First-principles data

intermetallic ScAg4Al (space group F-43m, cubic) by DFT-r2SCAN -> E_form -0.05 eV atom⁻¹
ZrAgIn2 (space group P4/mmm) by DFT-r2SCAN -> mean atomic volume 20.8 Å^3/atom